Computed values

Q: What does r2SCAN meta-GGA give for Cu$_4$InMn (P6$_3$mc, hexagonal)?
A: The elastic stiffness C11 is 191 GPa, the elastic stiffness C12 is 95.5 GPa, the elastic stiffness C13 is 87.1 GPa, the elastic stiffness C33 is 220 GPa and the elastic stiffness C44 is 39.1 GPa.

Q: What does r2SCAN meta-GGA give for AgCuF$_8$Pd$_2$ (P$\bar{1}$, triclinic)?
A: The elastic stiffness C45 is -3.1 GPa, the elastic stiffness C46 is -1.9 GPa and the elastic stiffness C56 is -1.4 GPa.

Task: estimate the r2SCAN meta-GGA result for Co$_2$La$_2$Sn (C2/c, monoclinic).
Answer: elastic stiffness C46 -4.0 GPa

Task: estimate the r2SCAN meta-GGA result for GeI$_6$K$_2$O$_{18}$ (R$\bar{3}$, rhombohedral).
Answer: elastic stiffness C15 5.3 GPa

Task: estimate the r²SCAN+U result for La$_5$Mo$_2$O$_{12}$ (P1, triclinic).
Answer: elastic stiffness C45 0.1 GPa, elastic stiffness C46 1.3 GPa and elastic stiffness C56 4.7 GPa

Task: estimate the r2SCAN meta-GGA result for Ag$_4$Y$_2$Zn$_3$ (Fmmm, orthorhombic) (remark: elastically unstable).
Answer: elastic stiffness C44 45.4 GPa, elastic stiffness C55 -24.6 GPa and elastic stiffness C66 40.9 GPa

Task: estimate the r2SCAN meta-GGA result for Ba$_3$O$_6$Y$_2$ (I4/mmm, tetragonal).
Answer: elastic stiffness C11 133 GPa, elastic stiffness C12 91.6 GPa, elastic stiffness C13 58.2 GPa, elastic stiffness C33 139 GPa, elastic stiffness C44 35.8 GPa and elastic stiffness C66 61.4 GPa

Q: What does r2SCAN meta-GGA give for CaPdSr (P2$_1$/c, monoclinic)?
A: The elastic stiffness C11 is 50.8 GPa, the elastic stiffness C12 is 20.0 GPa, the elastic stiffness C13 is 25.4 GPa, the elastic stiffness C22 is 27.5 GPa, the elastic stiffness C23 is 21.7 GPa and the elastic stiffness C33 is 58.3 GPa.

Q: What does r2SCAN meta-GGA give for NdAu2Ge2 (I4/mmm)?
A: The elastic stiffness C11 is 155 GPa, the elastic stiffness C12 is 57.8 GPa, the elastic stiffness C13 is 90.2 GPa, the elastic stiffness C33 is 158 GPa, the elastic stiffness C44 is 44.9 GPa and the elastic stiffness C66 is 22.2 GPa.

Q: What does r2SCAN meta-GGA give for B$_4$ScV (P6/mmm, hexagonal)?
A: The elastic stiffness C11 is 625 GPa, the elastic stiffness C12 is 61.1 GPa, the elastic stiffness C13 is 90.5 GPa, the elastic stiffness C33 is 442 GPa and the elastic stiffness C44 is 240 GPa.

Q: What does r²SCAN+rVV10 give for C6H16F2N2O6SU (#2)?
A: The elastic stiffness C45 is 0.9 GPa, the elastic stiffness C46 is -2.3 GPa and the elastic stiffness C56 is -2.0 GPa.

Task: estimate the r²SCAN+rVV10 result for AuBaLaS$_3$ (Pnma, orthorhombic).
Answer: elastic stiffness C11 89.4 GPa, elastic stiffness C12 27.0 GPa, elastic stiffness C13 35.1 GPa, elastic stiffness C22 113 GPa, elastic stiffness C23 42.1 GPa and elastic stiffness C33 75.3 GPa

Q: What does r2SCAN meta-GGA give for Na2B2Se7 (C2/c)?
A: The elastic stiffness C46 is -2.4 GPa.

Q: What does r²SCAN+rVV10 give for Ag$_2$BaSe$_4$Si (I222, orthorhombic)?
A: The elastic stiffness C11 is 98.9 GPa, the elastic stiffness C12 is 46.6 GPa, the elastic stiffness C13 is 33.5 GPa, the elastic stiffness C22 is 53.3 GPa, the elastic stiffness C23 is 26.1 GPa and the elastic stiffness C33 is 52.3 GPa.

Task: estimate the r2SCAN meta-GGA result for AgSSeY (Cmm2, orthorhombic).
Answer: elastic stiffness C44 31.5 GPa, elastic stiffness C55 28.5 GPa and elastic stiffness C66 25.3 GPa

Q: What does r2SCAN meta-GGA give for As$_3$GeP$_2$Zr$_6$ (C2/m, monoclinic)?
A: The elastic stiffness C44 is 128 GPa, the elastic stiffness C55 is 62.3 GPa, the elastic stiffness C66 is 53.8 GPa, the elastic stiffness C15 is 32.4 GPa, the elastic stiffness C25 is -17.5 GPa and the elastic stiffness C35 is -17.9 GPa.

Task: estimate the r2SCAN meta-GGA result for Cr2FeC (Pnma).
Answer: elastic stiffness C11 302 GPa, elastic stiffness C12 110 GPa, elastic stiffness C13 80.7 GPa, elastic stiffness C22 308 GPa, elastic stiffness C23 51.4 GPa and elastic stiffness C33 283 GPa

Task: estimate the r2SCAN meta-GGA result for BaO$_8$P$_2$Si (C2/m, monoclinic).
Answer: elastic stiffness C44 57.9 GPa, elastic stiffness C55 52.7 GPa, elastic stiffness C66 67.7 GPa, elastic stiffness C15 -28.4 GPa, elastic stiffness C25 -9.7 GPa and elastic stiffness C35 -11.9 GPa

Q: What does r2SCAN meta-GGA give for N$_2$NiSc$_2$ (I4/mmm, tetragonal)?
A: The elastic stiffness C11 is 359 GPa, the elastic stiffness C12 is 98.9 GPa, the elastic stiffness C13 is 91.5 GPa, the elastic stiffness C33 is 411 GPa, the elastic stiffness C44 is 87.5 GPa and the elastic stiffness C66 is 144 GPa.

Q: What does r²SCAN+rVV10 give for Ge$_3$SbSe$_6$ (P2$_1$/m, monoclinic)?
A: The elastic stiffness C44 is 4.5 GPa, the elastic stiffness C55 is 6.5 GPa, the elastic stiffness C66 is 17.1 GPa, the elastic stiffness C15 is 3.0 GPa, the elastic stiffness C25 is 2.0 GPa and the elastic stiffness C35 is -0.8 GPa.

Q: What does r2SCAN meta-GGA give for CaMg$_6$Sc (P$\bar{6}$m2, hexagonal)?
A: The elastic stiffness C11 is 58.3 GPa, the elastic stiffness C12 is 37.6 GPa, the elastic stiffness C13 is 17.1 GPa, the elastic stiffness C33 is 85.2 GPa and the elastic stiffness C44 is 21.8 GPa.

Q: What does r2SCAN meta-GGA give for MgPd$_5$Zn$_2$ (I4/mmm, tetragonal)?
A: The elastic stiffness C11 is 220 GPa, the elastic stiffness C12 is 93.4 GPa, the elastic stiffness C13 is 136 GPa, the elastic stiffness C33 is 173 GPa, the elastic stiffness C44 is 85.9 GPa and the elastic stiffness C66 is 56.2 GPa.

Task: estimate the r2SCAN meta-GGA result for AlAu$_3$Ga$_4$La$_2$ (P$\bar{4}$m2, tetragonal).
Answer: elastic stiffness C11 159 GPa, elastic stiffness C12 47.4 GPa, elastic stiffness C13 83.5 GPa, elastic stiffness C33 139 GPa and elastic stiffness C66 33.4 GPa

Q: What does r2SCAN meta-GGA give for GaGeNSr$_2$ (P2$_1$/m, monoclinic)?
A: The elastic stiffness C44 is 32.9 GPa, the elastic stiffness C55 is 34.8 GPa, the elastic stiffness C66 is 34.5 GPa, the elastic stiffness C15 is 4.5 GPa, the elastic stiffness C25 is 2.1 GPa and the elastic stiffness C35 is 11.0 GPa.